* AgNCO (No. 11), uniaxial strain ∥ [100]: -1.5%: r2SCAN+D3(BJ) longest distance from Ag to its first shell of neighbours 2.115 Å, mean transverse strain 0.402 %
* AcAg2BS4 (No. 23), uniaxial strain ∥ [100]: -2.4%: DFT (r2SCAN) longest distance from Ag to its first shell of neighbours 2.566 Å, mean transverse strain 0.906 %
* Ag2CdGeTe2Se2 (C2), +0.75% biaxial strain in the (100) plane: DFT (r2SCAN) longest distance from Ag to its first shell of neighbours 2.784 Å, strain normal to the (100) plane -1.056 %
* Au4AgIn (No. 12), uniaxial strain ∥ [001]: -1.6%: DFT (r2SCAN) longest distance from Ag to its first shell of neighbours 3.060 Å, mean transverse strain 0.707 %
* Cs2AgAuTiS4 (No. 21), at 1 GPa: DFT (r2SCAN) longest distance from Ag to its first shell of neighbours 2.548 Å, change in volume -3.218 %
* Ag4Al3 (Immm), -2% biaxial strain in the (001) plane: DFT (r2SCAN) longest distance from Ag to its first shell of neighbours 2.982 Å, strain normal to the (001) plane 1.928 %
* AgBSe2 (No. 9), at 4 GPa: DFT (r2SCAN) longest distance from Ag to its first shell of neighbours 2.676 Å, change in volume -14.56 %
* Cs4AgI3 (No. 65), at 4 GPa: DFT (r2SCAN) longest distance from Ag to its first shell of neighbours 3.533 Å, change in volume -24.71 %